Calculated properties

L21 DyAu2In (110), film thickness 4.9 Å / DFT-r2SCAN / WF: 3.52 eV
CaLaCuGa [F-43m], (110) surface, 10.2 Å film / HSE12s / WF: 3.02 eV
FeCoPt (11-20) [#187], film thickness 10.2 Å / DFT-PBEsol / WF: 5.02 eV
Hf5VRu4 (110) [#123], film thickness 6.8 Å / DFT-HSE06 / WF: 4.36 eV
TiMoSe4, 2D form / WC / WF: 5.66 eV
Ca3Cu4Ga4 (100) [#217], film thickness 11.2 Å / vdW-DF3-opt1 / WF: 4.34 eV
MnFeAl (100) [#129], film thickness 4.2 Å / DFT-r2SCAN / WF: 3.77 eV
Rh4PtAl5 (110) [#123], film thickness 4.2 Å / BEEF-vdW / WF: 5.01 eV
Ti2Ta, (10-11) slab, ~9 Å thick, outermost Ti replaced by Sc / SOGGA / WF: 3.65 eV
Ta5W4Zn, (101) slab, around 13 Å thick, {510} surface in the parent cubic setting, substitutional V on the outermost Ta sites / DFT-r2SCAN (remark: doubtful) / WF: 3.85 eV
Nb2Rh [I4/mcm], (101) surface, 8.0 Å film / DFT-PBEsol / WF: 4.37 eV
SrRhGa [P4/nmm], (100) surface, 17.4 Å film / DFT-HSE06 / WF: 2.74 eV
CeAu4Zn2 (100) [#139], film thickness 10.4 Å / DFT-r2SCAN / WF: 4.56 eV
AuO (110) [#88], film thickness 4.8 Å / DFT-r2SCAN / WF: 6.32 eV
hexagonal Ta2N (10-11) [#162], film thickness 13.4 Å / DFT-HSE06 / WF: 3.56 eV
V10Mo (100) [#12], film thickness 10.6 Å / DFT-PBEsol / WF: 3.73 eV
Sr4ZnIn3 (110) [#123], film thickness 13.9 Å / SOGGA / WF: 2.96 eV
SrMg2Pt (001) [#63], film thickness 16.2 Å / r2SCAN+SOC / WF: 3.22 eV
ScPd5Ag2 [I4/mmm], (100) surface, 8.0 Å film / DFT-r2SCAN / WF: 4.49 eV
GdCu (110) [#221], film thickness 7.3 Å / DFT-PBEsol / WF: 3.15 eV
WAlO4 (001) [#14], film thickness 10.0 Å / DFT (LDA) / WF: 4.30 eV
Ni2HfGe2 [P4/nmm], (100) surface, 3.8 Å film / DFT (LDA) / WF: 4.68 eV
IrNi5 (10-10) [#189], film thickness 15.0 Å / HSE03 (remark: doubtful) / WF: 4.23 eV
CaMg2Cu4, (100) slab, ~8 Å thick, indexed on the ordered crystal's axes, outermost Cu replaced by Ag / optB88-vdW / WF: 3.96 eV
SrAuZnSi2 [I-4m2], (100) surface, 6.4 Å film / rev-vdW-DF2 / WF: 4.06 eV
CoMnS3 (010) [#11], film thickness 6.5 Å / PBEsol+SOC (remark: doubtful) / WF: 5.30 eV
Ti5In4 (110) [#139], film thickness 14.3 Å / DFT (LDA) / WF: 4.61 eV
MgMo2Si2 [P4/mbm], (100) surface, 13.2 Å film / DFT-PBEsol / WF: 4.39 eV
ScZrPtPd, (110) film, about 9 Å thick, with Ag for the outermost Pd / DFT-r2SCAN / WF: 3.81 eV
TaAu4 (110) [#139], film thickness 6.2 Å / DFT-PBEsol / WF: 4.88 eV
YGe (100) [#62], film thickness 7.9 Å / DFT (LDA) / WF: 2.77 eV
Ru6Pt (100) [#12], film thickness 8.8 Å / DFT-r2SCAN / WF: 4.65 eV